{"compound": "Sc4SiGe3O14", "space_group": "R-3m, no. 166", "method": "HSE06", "remark": "doubtful: it includes the strain energy of another functional's geometry", "energy of mixing from Sc2Si2O7 and Sc2Ge2O7 in the Fd-3m structure [meV/atom]": 1.456}